Relaxed structures from a DFT study of P at the Σ11 (332)[1-10] symmetric tilt grain boundary in fcc Cu

They can include metastable forms and reference structures, such as a clean host or a free molecule. Learned potentials proposed many of the starting structures, and made any amorphous part.

A periodic cell (Cu247P), relaxed in r2SCAN with the first 40 atoms held:
248
Lattice="10.1135 0 0 5.0567 11.8591 0 0 0 24.1077" pbc="T T T"
Cu 1.264 0.145 0.593
Cu 3.793 0.145 0.593
Cu 6.321 0.145 0.593
Cu 8.849 0.145 0.593
Cu 2.528 2.314 0.646
Cu 5.057 2.314 0.646
Cu 7.585 2.314 0.646
Cu 10.113 2.314 0.646
Cu 3.793 4.415 1.07
Cu 6.321 4.415 1.07
Cu 8.849 4.415 1.07
Cu 11.377 4.415 1.07
Cu 5.057 6.715 1.414
Cu 7.585 6.715 1.414
Cu 10.113 6.715 1.414
Cu 12.641 6.715 1.414
Cu 6.321 8.959 1.498
Cu 8.849 8.959 1.498
Cu 11.377 8.959 1.498
Cu 13.906 8.959 1.498
Cu 3.793 3.03 22.609
Cu 6.321 3.03 22.609
Cu 8.849 3.03 22.609
Cu 11.377 3.03 22.609
Cu 2.528 0.786 22.694
Cu 5.057 0.786 22.694
Cu 7.585 0.786 22.694
Cu 10.113 0.786 22.694
Cu 6.321 10.344 23.037
Cu 8.849 10.344 23.037
Cu 11.377 10.344 23.037
Cu 13.906 10.344 23.037
Cu 3.793 6.074 23.515
Cu 6.321 6.074 23.515
Cu 8.849 6.074 23.515
Cu 11.377 6.074 23.515
Cu 5.057 8.244 23.462
Cu 7.585 8.244 23.462
Cu 10.113 8.244 23.462
Cu 12.641 8.244 23.462
Cu 5.058 10.943 2.369
Cu 7.586 10.945 2.363
Cu 10.114 10.947 2.363
Cu 12.643 10.945 2.364
Cu 1.265 1.307 2.697
Cu 3.795 1.307 2.696
Cu 6.324 1.307 2.696
Cu 8.852 1.307 2.697
Cu 2.529 3.449 2.982
Cu 7.587 3.449 2.982
Cu 5.058 3.451 2.986
Cu 10.115 3.454 2.992
Cu 3.794 5.651 3.295
Cu 6.322 5.651 3.295
Cu 8.851 5.651 3.297
Cu 11.378 5.652 3.299
Cu 5.059 7.888 3.571
Cu 7.589 7.884 3.577
Cu 10.116 7.882 3.579
Cu 12.643 7.882 3.579
Cu 6.325 9.933 4.192
Cu 8.852 9.935 4.186
Cu 11.377 9.934 4.186
Cu 13.902 9.933 4.192
Cu 2.528 0.229 4.611
Cu 5.058 0.229 4.612
Cu 7.587 0.229 4.612
Cu 10.114 0.227 4.614
Cu 1.264 2.409 4.921
Cu 3.792 2.409 4.918
Cu 6.322 2.408 4.919
Cu 8.85 2.409 4.922
Cu 2.53 4.589 5.204
Cu 5.058 4.593 5.212
Cu 7.585 4.589 5.204
Cu 10.113 4.601 5.226
Cu 3.799 6.789 5.512
Cu 6.32 6.79 5.512
Cu 8.851 6.786 5.523
Cu 11.379 6.785 5.524
Cu 5.057 8.9 6.027
Cu 7.596 8.892 6.038
Cu 10.114 8.899 6.032
Cu 12.633 8.891 6.038
Cu 6.321 11.007 6.533
Cu 8.844 11.014 6.527
Cu 11.383 11.014 6.528
Cu 13.906 11.008 6.533
Cu 2.527 1.341 6.844
Cu 5.057 1.337 6.843
Cu 7.588 1.341 6.845
Cu 10.114 1.338 6.843
Cu 3.797 3.517 7.133
Cu 6.319 3.517 7.134
Cu 8.851 3.525 7.138
Cu 11.378 3.525 7.135
Cu 2.549 5.695 7.417
Cu 5.058 5.704 7.437
Cu 7.568 5.694 7.417
Cu 10.116 5.713 7.464
Cu 3.794 7.859 7.862
Cu 6.322 7.86 7.861
Cu 8.862 7.855 7.893
Cu 11.37 7.855 7.891
Cu 10.113 9.961 8.447
Cu 5.056 9.913 8.472
Cu 7.586 9.908 8.472
Cu 12.64 9.911 8.472
Cu 1.266 0.279 8.76
Cu 3.789 0.288 8.763
Cu 6.327 0.289 8.764
Cu 8.85 0.28 8.76
Cu 2.529 2.481 9.072
Cu 5.059 2.477 9.074
Cu 7.589 2.482 9.073
Cu 10.115 2.477 9.072
Cu 3.796 4.618 9.355
Cu 6.321 4.618 9.355
Cu 8.846 4.613 9.358
Cu 11.388 4.609 9.356
Cu 5.056 6.843 9.686
Cu 7.557 6.831 9.672
P 10.117 6.847 9.684
Cu 12.668 6.829 9.673
Cu 3.791 8.831 10.552
Cu 6.32 8.829 10.554
Cu 8.854 8.787 10.562
Cu 11.369 8.791 10.553
Cu 5.058 11.074 10.639
Cu 7.595 11.053 10.64
Cu 10.115 11.057 10.641
Cu 12.636 11.055 10.64
Cu 1.272 1.513 10.989
Cu 3.796 1.516 10.991
Cu 6.327 1.516 10.992
Cu 8.852 1.513 10.988
Cu 2.524 3.626 11.408
Cu 5.061 3.613 11.411
Cu 7.595 3.627 11.406
Cu 10.116 3.608 11.427
Cu 8.863 5.831 11.437
Cu 11.362 5.825 11.438
Cu 3.794 5.782 11.459
Cu 6.321 5.784 11.458
Cu 6.324 11.706 12.642
Cu 8.851 11.71 12.644
Cu 11.377 11.71 12.644
Cu 13.904 11.706 12.642
Cu 5.056 9.543 12.698
Cu 7.591 9.537 12.697
Cu 10.114 9.543 12.709
Cu 12.635 9.537 12.696
Cu 3.789 7.445 13.119
Cu 6.322 7.445 13.119
Cu 8.848 7.443 13.159
Cu 11.377 7.441 13.16
Cu 6.325 2.909 13.55
Cu 5.056 5.148 13.464
Cu 2.513 5.156 13.453
Cu 7.599 5.158 13.451
Cu 10.112 5.151 13.464
Cu 1.267 2.906 13.559
Cu 3.792 2.909 13.551
Cu 8.851 2.905 13.557
Cu 2.529 0.915 14.411
Cu 5.058 0.918 14.409
Cu 7.586 0.915 14.411
Cu 10.114 0.914 14.409
Cu 6.321 10.554 14.749
Cu 13.906 10.554 14.749
Cu 8.848 10.557 14.753
Cu 11.379 10.556 14.753
Cu 5.057 8.409 15.035
Cu 7.58 8.414 15.048
Cu 12.647 8.413 15.048
Cu 10.114 8.416 15.057
Cu 3.79 6.209 15.348
Cu 6.322 6.209 15.346
Cu 8.85 6.208 15.361
Cu 11.376 6.207 15.363
Cu 2.529 3.983 15.624
Cu 5.058 3.98 15.63
Cu 7.588 3.983 15.622
Cu 10.116 3.98 15.631
Cu 1.266 1.927 16.234
Cu 3.793 1.927 16.234
Cu 6.323 1.927 16.233
Cu 8.851 1.927 16.233
Cu 5.059 11.636 16.665
Cu 7.585 11.636 16.667
Cu 10.114 11.636 16.667
Cu 12.644 11.637 16.667
Cu 6.32 9.455 16.974
Cu 8.849 9.456 16.978
Cu 11.382 9.456 16.979
Cu 13.911 9.455 16.974
Cu 5.057 7.27 17.262
Cu 7.585 7.27 17.268
Cu 10.114 7.271 17.273
Cu 12.642 7.27 17.269
Cu 3.793 5.077 17.573
Cu 6.322 5.077 17.571
Cu 8.851 5.075 17.577
Cu 11.379 5.075 17.578
Cu 2.529 2.967 18.075
Cu 5.057 2.966 18.077
Cu 7.586 2.966 18.075
Cu 10.114 2.965 18.077
Cu 1.263 0.857 18.587
Cu 3.792 0.857 18.587
Cu 6.32 0.857 18.586
Cu 8.849 0.857 18.587
Cu 5.056 10.524 18.897
Cu 7.584 10.523 18.897
Cu 10.114 10.523 18.898
Cu 12.643 10.524 18.896
Cu 3.791 8.339 19.188
Cu 6.319 8.339 19.188
Cu 8.848 8.339 19.191
Cu 11.377 8.339 19.191
Cu 5.056 6.158 19.493
Cu 7.584 6.157 19.494
Cu 10.113 6.157 19.497
Cu 12.641 6.158 19.495
Cu 3.792 4.005 19.92
Cu 6.321 4.006 19.919
Cu 8.849 4.003 19.921
Cu 11.378 4.003 19.922
Cu 2.528 1.953 20.528
Cu 5.057 1.954 20.53
Cu 7.585 1.953 20.528
Cu 10.113 1.953 20.529
Cu 6.322 11.581 20.811
Cu 8.85 11.582 20.81
Cu 11.379 11.581 20.81
Cu 13.907 11.581 20.811
Cu 5.057 9.38 21.121
Cu 7.585 9.38 21.122
Cu 10.114 9.38 21.123
Cu 12.642 9.381 21.122
Cu 3.793 7.236 21.41
Cu 6.322 7.236 21.411
Cu 8.85 7.236 21.412
Cu 11.379 7.237 21.412
Cu 2.529 5.016 21.744
Cu 5.057 5.016 21.743
Cu 7.585 5.016 21.744
Cu 10.113 5.015 21.744

A periodic cell (Cu247P), relaxed in r2SCAN with the first 40 atoms held:
248
Lattice="10.1135 0 0 5.0567 11.8591 0 0 0 24.1077" pbc="T T T"
Cu 1.264 0.145 0.593
Cu 3.793 0.145 0.593
Cu 6.321 0.145 0.593
Cu 8.849 0.145 0.593
Cu 2.528 2.314 0.646
Cu 5.057 2.314 0.646
Cu 7.585 2.314 0.646
Cu 10.113 2.314 0.646
Cu 3.793 4.415 1.07
Cu 6.321 4.415 1.07
Cu 8.849 4.415 1.07
Cu 11.377 4.415 1.07
Cu 5.057 6.715 1.414
Cu 7.585 6.715 1.414
Cu 10.113 6.715 1.414
Cu 12.641 6.715 1.414
Cu 6.321 8.959 1.498
Cu 8.849 8.959 1.498
Cu 11.377 8.959 1.498
Cu 13.906 8.959 1.498
Cu 3.793 3.03 22.609
Cu 6.321 3.03 22.609
Cu 8.849 3.03 22.609
Cu 11.377 3.03 22.609
Cu 2.528 0.786 22.694
Cu 5.057 0.786 22.694
Cu 7.585 0.786 22.694
Cu 10.113 0.786 22.694
Cu 6.321 10.344 23.037
Cu 8.849 10.344 23.037
Cu 11.377 10.344 23.037
Cu 13.906 10.344 23.037
Cu 3.793 6.074 23.515
Cu 6.321 6.074 23.515
Cu 8.849 6.074 23.515
Cu 11.377 6.074 23.515
Cu 5.057 8.244 23.462
Cu 7.585 8.244 23.462
Cu 10.113 8.244 23.462
Cu 12.641 8.244 23.462
Cu 5.057 10.947 2.362
Cu 7.586 10.948 2.364
Cu 10.114 10.948 2.367
Cu 12.641 10.947 2.366
Cu 1.267 1.305 2.699
Cu 3.795 1.305 2.702
Cu 6.322 1.305 2.702
Cu 8.85 1.305 2.7
Cu 2.529 3.448 2.986
Cu 5.057 3.448 2.985
Cu 7.585 3.449 2.986
Cu 10.114 3.447 2.989
Cu 3.793 5.651 3.295
Cu 6.322 5.65 3.295
Cu 8.851 5.652 3.296
Cu 11.378 5.652 3.295
Cu 5.058 7.886 3.576
Cu 7.586 7.886 3.574
Cu 10.115 7.888 3.58
Cu 12.643 7.886 3.574
Cu 6.32 9.939 4.183
Cu 8.849 9.94 4.189
Cu 11.377 9.94 4.191
Cu 13.906 9.939 4.184
Cu 2.531 0.229 4.622
Cu 5.057 0.228 4.628
Cu 7.583 0.228 4.625
Cu 10.114 0.231 4.614
Cu 1.267 2.407 4.925
Cu 3.795 2.408 4.924
Cu 6.319 2.408 4.926
Cu 8.845 2.407 4.926
Cu 2.527 4.594 5.207
Cu 5.057 4.591 5.207
Cu 7.587 4.594 5.209
Cu 10.114 4.593 5.209
Cu 3.793 6.786 5.512
Cu 6.322 6.786 5.513
Cu 8.851 6.792 5.516
Cu 11.377 6.793 5.514
Cu 5.057 8.901 6.023
Cu 7.582 8.901 6.021
Cu 10.112 8.912 6.038
Cu 12.645 8.901 6.022
Cu 6.318 11.013 6.534
Cu 13.909 11.011 6.534
Cu 8.85 11.008 6.561
Cu 11.375 11.007 6.56
Cu 10.113 1.346 6.845
Cu 2.537 1.338 6.858
Cu 5.057 1.343 6.863
Cu 7.578 1.337 6.86
Cu 3.79 3.53 7.133
Cu 6.324 3.531 7.134
Cu 8.848 3.526 7.136
Cu 11.378 3.526 7.135
Cu 2.523 5.711 7.432
Cu 5.056 5.7 7.431
Cu 7.59 5.711 7.434
Cu 10.114 5.71 7.431
Cu 3.796 7.849 7.853
Cu 6.317 7.849 7.855
Cu 8.85 7.871 7.862
Cu 11.375 7.873 7.861
Cu 5.054 9.903 8.477
Cu 7.558 9.899 8.463
Cu 10.111 9.915 8.549
Cu 12.665 9.9 8.464
Cu 1.264 0.287 8.758
Cu 3.799 0.293 8.799
Cu 6.317 0.291 8.797
Cu 8.851 0.286 8.759
Cu 2.527 2.491 9.074
Cu 5.056 2.517 9.075
Cu 7.584 2.492 9.076
Cu 10.111 2.489 9.072
Cu 3.784 4.647 9.352
Cu 6.327 4.647 9.352
Cu 8.851 4.637 9.352
Cu 11.373 4.637 9.352
Cu 5.055 6.85 9.679
Cu 7.59 6.863 9.681
Cu 10.112 6.857 9.676
Cu 12.634 6.863 9.681
Cu 3.793 8.823 10.569
Cu 6.317 8.821 10.572
Cu 8.841 8.818 10.595
Cu 11.382 8.821 10.588
Cu 5.057 11.073 10.638
Cu 7.573 11.065 10.633
Cu 12.655 11.064 10.634
P 10.118 11.069 10.657
Cu 1.263 1.522 10.992
Cu 8.852 1.523 10.994
Cu 3.778 1.574 11.023
Cu 6.333 1.572 11.021
Cu 2.518 3.647 11.403
Cu 7.594 3.646 11.403
Cu 10.113 3.63 11.403
Cu 5.057 3.655 11.4
Cu 3.79 5.814 11.457
Cu 6.322 5.814 11.457
Cu 8.851 5.807 11.455
Cu 11.372 5.809 11.455
Cu 6.321 11.704 12.64
Cu 8.859 11.683 12.605
Cu 11.373 11.684 12.609
Cu 13.91 11.703 12.642
Cu 5.057 9.537 12.709
Cu 7.566 9.529 12.725
Cu 10.115 9.514 12.726
Cu 12.663 9.528 12.725
Cu 3.8 7.438 13.145
Cu 6.316 7.438 13.146
Cu 8.844 7.439 13.139
Cu 11.384 7.439 13.138
Cu 1.266 2.905 13.548
Cu 3.795 2.903 13.532
Cu 6.321 2.901 13.531
Cu 8.851 2.904 13.547
Cu 5.057 5.149 13.464
Cu 7.584 5.15 13.463
Cu 10.113 5.146 13.464
Cu 2.528 5.151 13.463
Cu 2.541 0.908 14.387
Cu 5.057 0.908 14.391
Cu 7.574 0.908 14.391
Cu 10.115 0.915 14.406
Cu 8.849 10.558 14.744
Cu 11.377 10.556 14.746
Cu 6.318 10.558 14.755
Cu 13.907 10.557 14.757
Cu 10.114 8.411 15.046
Cu 5.057 8.414 15.051
Cu 7.585 8.411 15.053
Cu 12.643 8.41 15.054
Cu 3.792 6.207 15.357
Cu 6.321 6.207 15.357
Cu 8.849 6.205 15.355
Cu 11.377 6.206 15.355
Cu 2.532 3.976 15.623
Cu 5.058 3.975 15.623
Cu 7.584 3.974 15.624
Cu 10.114 3.975 15.629
Cu 1.271 1.921 16.222
Cu 3.796 1.922 16.223
Cu 6.319 1.92 16.225
Cu 8.845 1.92 16.224
Cu 5.058 11.637 16.668
Cu 7.588 11.636 16.661
Cu 10.115 11.635 16.664
Cu 12.642 11.635 16.664
Cu 6.323 9.456 16.979
Cu 8.852 9.457 16.974
Cu 11.379 9.456 16.976
Cu 13.906 9.455 16.979
Cu 5.057 7.269 17.27
Cu 7.587 7.269 17.271
Cu 10.114 7.27 17.266
Cu 12.641 7.268 17.272
Cu 3.794 5.074 17.573
Cu 6.323 5.073 17.573
Cu 8.85 5.073 17.573
Cu 11.38 5.073 17.572
Cu 2.53 2.962 18.071
Cu 5.057 2.962 18.073
Cu 7.585 2.961 18.072
Cu 10.114 2.959 18.068
Cu 1.265 0.855 18.584
Cu 3.793 0.855 18.584
Cu 6.321 0.855 18.585
Cu 8.849 0.855 18.585
Cu 5.056 10.523 18.897
Cu 7.585 10.523 18.896
Cu 10.114 10.523 18.897
Cu 12.642 10.523 18.897
Cu 3.79 8.338 19.191
Cu 6.32 8.338 19.19
Cu 8.849 8.34 19.189
Cu 11.376 8.339 19.189
Cu 5.056 6.156 19.495
Cu 7.584 6.156 19.495
Cu 10.113 6.157 19.491
Cu 12.641 6.156 19.495
Cu 3.792 4.003 19.919
Cu 6.321 4.003 19.918
Cu 8.85 4.003 19.915
Cu 11.377 4.002 19.915
Cu 2.528 1.952 20.529
Cu 5.058 1.952 20.528
Cu 7.586 1.952 20.529
Cu 10.113 1.952 20.528
Cu 6.321 11.58 20.81
Cu 8.85 11.581 20.81
Cu 11.378 11.581 20.81
Cu 13.907 11.581 20.81
Cu 5.057 9.38 21.122
Cu 7.585 9.38 21.122
Cu 10.113 9.38 21.122
Cu 12.641 9.38 21.123
Cu 3.793 7.236 21.411
Cu 6.322 7.236 21.411
Cu 8.85 7.236 21.41
Cu 11.378 7.235 21.41
Cu 2.528 5.014 21.743
Cu 5.057 5.015 21.744
Cu 7.586 5.015 21.743
Cu 10.114 5.015 21.741

A periodic cell (Cu247P), relaxed in r2SCAN with the first 40 atoms held:
248
Lattice="10.1135 0 0 5.0567 11.8591 0 0 0 24.1077" pbc="T T T"
Cu 1.264 0.145 0.593
Cu 3.793 0.145 0.593
Cu 6.321 0.145 0.593
Cu 8.849 0.145 0.593
Cu 2.528 2.314 0.646
Cu 5.057 2.314 0.646
Cu 7.585 2.314 0.646
Cu 10.113 2.314 0.646
Cu 3.793 4.415 1.07
Cu 6.321 4.415 1.07
Cu 8.849 4.415 1.07
Cu 11.377 4.415 1.07
Cu 5.057 6.715 1.414
Cu 7.585 6.715 1.414
Cu 10.113 6.715 1.414
Cu 12.641 6.715 1.414
Cu 6.321 8.959 1.498
Cu 8.849 8.959 1.498
Cu 11.377 8.959 1.498
Cu 13.906 8.959 1.498
Cu 3.793 3.03 22.609
Cu 6.321 3.03 22.609
Cu 8.849 3.03 22.609
Cu 11.377 3.03 22.609
Cu 2.528 0.786 22.694
Cu 5.057 0.786 22.694
Cu 7.585 0.786 22.694
Cu 10.113 0.786 22.694
Cu 6.321 10.344 23.037
Cu 8.849 10.344 23.037
Cu 11.377 10.344 23.037
Cu 13.906 10.344 23.037
Cu 3.793 6.074 23.515
Cu 6.321 6.074 23.515
Cu 8.849 6.074 23.515
Cu 11.377 6.074 23.515
Cu 5.057 8.244 23.462
Cu 7.585 8.244 23.462
Cu 10.113 8.244 23.462
Cu 12.641 8.244 23.462
Cu 5.057 10.947 2.363
Cu 7.585 10.947 2.362
Cu 10.113 10.947 2.36
Cu 12.643 10.947 2.361
Cu 1.265 1.306 2.699
Cu 3.793 1.307 2.697
Cu 6.321 1.309 2.696
Cu 8.85 1.308 2.696
Cu 2.529 3.451 2.985
Cu 5.057 3.452 2.985
Cu 7.586 3.453 2.985
Cu 10.114 3.451 2.985
Cu 11.378 5.648 3.291
Cu 3.793 5.651 3.295
Cu 6.322 5.653 3.298
Cu 8.85 5.651 3.295
Cu 5.059 7.885 3.578
Cu 7.586 7.886 3.576
Cu 10.114 7.886 3.575
Cu 12.644 7.885 3.577
Cu 6.321 9.94 4.185
Cu 8.848 9.94 4.181
Cu 11.378 9.939 4.177
Cu 13.908 9.939 4.184
Cu 2.529 0.231 4.617
Cu 5.057 0.232 4.61
Cu 7.586 0.232 4.612
Cu 10.113 0.231 4.617
Cu 1.264 2.413 4.919
Cu 3.792 2.414 4.918
Cu 6.321 2.414 4.917
Cu 8.849 2.414 4.919
Cu 2.529 4.595 5.211
Cu 5.057 4.596 5.212
Cu 7.586 4.595 5.212
Cu 10.113 4.595 5.212
Cu 3.796 6.788 5.517
Cu 6.323 6.789 5.521
Cu 8.849 6.788 5.516
Cu 11.378 6.781 5.502
Cu 5.061 8.901 6.027
Cu 7.584 8.902 6.025
Cu 10.11 8.905 6.017
Cu 12.646 8.904 6.018
Cu 6.32 11.013 6.538
Cu 8.851 11.012 6.537
Cu 11.377 11.015 6.526
Cu 13.905 11.011 6.538
Cu 2.527 1.35 6.843
Cu 10.113 1.349 6.843
Cu 5.053 1.35 6.838
Cu 7.587 1.351 6.838
Cu 3.792 3.533 7.136
Cu 6.321 3.528 7.134
Cu 8.851 3.533 7.137
Cu 11.378 3.53 7.135
Cu 2.53 5.712 7.445
Cu 5.06 5.709 7.441
Cu 7.583 5.708 7.441
Cu 10.112 5.711 7.447
Cu 11.379 7.832 7.799
Cu 3.796 7.855 7.86
Cu 6.323 7.86 7.869
Cu 8.847 7.853 7.858
Cu 5.053 9.912 8.477
Cu 7.588 9.914 8.475
Cu 10.12 9.911 8.46
Cu 12.635 9.912 8.46
Cu 6.32 0.313 8.742
Cu 1.262 0.29 8.757
Cu 3.787 0.292 8.752
Cu 8.852 0.293 8.753
Cu 2.527 2.494 9.072
Cu 5.051 2.502 9.068
Cu 7.593 2.502 9.069
Cu 10.116 2.494 9.072
Cu 6.32 4.639 9.357
Cu 11.376 4.646 9.353
Cu 3.78 4.653 9.358
Cu 8.859 4.653 9.359
Cu 5.048 6.858 9.697
Cu 7.595 6.858 9.697
Cu 10.144 6.903 9.72
Cu 12.614 6.899 9.717
P 11.374 8.934 10.533
Cu 6.319 8.843 10.557
Cu 3.785 8.855 10.556
Cu 8.851 8.856 10.563
Cu 5.056 11.083 10.641
Cu 7.584 11.083 10.639
Cu 10.116 11.098 10.63
Cu 12.637 11.097 10.63
Cu 1.269 1.512 10.986
Cu 3.804 1.508 10.984
Cu 6.325 1.525 10.975
Cu 8.847 1.507 10.985
Cu 2.538 3.601 11.407
Cu 5.06 3.622 11.404
Cu 7.586 3.621 11.404
Cu 10.106 3.599 11.407
Cu 11.379 5.726 11.478
Cu 3.79 5.787 11.465
Cu 6.324 5.793 11.463
Cu 8.857 5.786 11.466
Cu 6.319 11.709 12.648
Cu 8.852 11.702 12.646
Cu 13.899 11.703 12.647
Cu 5.049 9.537 12.704
Cu 7.586 9.537 12.701
Cu 10.126 9.523 12.694
Cu 12.622 9.522 12.692
Cu 11.376 11.744 12.652
Cu 3.798 7.427 13.148
Cu 6.316 7.44 13.134
Cu 8.834 7.428 13.145
Cu 11.373 7.386 13.166
Cu 1.265 2.891 13.55
Cu 3.795 2.891 13.547
Cu 6.322 2.885 13.542
Cu 8.848 2.89 13.548
Cu 2.535 5.131 13.476
Cu 5.059 5.135 13.467
Cu 7.582 5.135 13.468
Cu 10.107 5.129 13.477
Cu 2.528 0.906 14.417
Cu 5.051 0.909 14.425
Cu 7.588 0.908 14.427
Cu 10.112 0.906 14.418
Cu 8.851 10.541 14.744
Cu 11.375 10.549 14.745
Cu 13.898 10.54 14.746
Cu 6.319 10.546 14.751
Cu 5.056 8.404 15.049
Cu 7.58 8.404 15.047
Cu 10.112 8.403 15.041
Cu 12.637 8.402 15.042
Cu 3.793 6.197 15.363
Cu 6.319 6.2 15.354
Cu 8.846 6.198 15.361
Cu 11.376 6.188 15.369
Cu 2.529 3.963 15.636
Cu 5.058 3.967 15.631
Cu 7.586 3.967 15.632
Cu 10.114 3.963 15.636
Cu 1.264 1.913 16.244
Cu 3.792 1.916 16.245
Cu 6.321 1.916 16.244
Cu 8.85 1.915 16.246
Cu 5.055 11.621 16.665
Cu 7.588 11.622 16.665
Cu 10.114 11.623 16.669
Cu 12.641 11.622 16.669
Cu 6.322 9.446 16.978
Cu 8.851 9.445 16.974
Cu 11.378 9.446 16.975
Cu 13.906 9.444 16.976
Cu 5.056 7.262 17.271
Cu 7.584 7.262 17.269
Cu 10.113 7.263 17.267
Cu 12.641 7.263 17.269
Cu 3.794 5.066 17.58
Cu 6.322 5.068 17.576
Cu 8.851 5.067 17.579
Cu 11.379 5.065 17.582
Cu 2.528 2.957 18.084
Cu 5.056 2.959 18.084
Cu 7.585 2.958 18.084
Cu 10.113 2.957 18.085
Cu 1.262 0.845 18.586
Cu 3.791 0.847 18.589
Cu 6.32 0.848 18.59
Cu 8.848 0.847 18.588
Cu 5.056 10.515 18.898
Cu 7.585 10.514 18.897
Cu 10.113 10.514 18.898
Cu 12.641 10.515 18.898
Cu 3.789 8.333 19.191
Cu 6.318 8.332 19.191
Cu 8.847 8.332 19.19
Cu 11.375 8.333 19.19
Cu 5.055 6.152 19.497
Cu 7.584 6.151 19.496
Cu 10.113 6.153 19.495
Cu 12.64 6.153 19.495
Cu 3.791 3.999 19.927
Cu 6.32 4.001 19.925
Cu 8.848 4 19.926
Cu 11.377 3.999 19.926
Cu 2.527 1.947 20.529
Cu 5.055 1.948 20.53
Cu 7.585 1.948 20.53
Cu 10.113 1.947 20.528
Cu 6.321 11.576 20.812
Cu 8.85 11.576 20.812
Cu 11.378 11.576 20.812
Cu 13.907 11.577 20.812
Cu 5.057 9.377 21.123
Cu 7.585 9.376 21.123
Cu 10.113 9.376 21.123
Cu 12.641 9.376 21.124
Cu 3.793 7.234 21.411
Cu 6.322 7.233 21.412
Cu 8.85 7.233 21.411
Cu 11.378 7.234 21.412
Cu 2.529 5.016 21.745
Cu 5.057 5.015 21.747
Cu 7.585 5.015 21.746
Cu 10.114 5.016 21.745
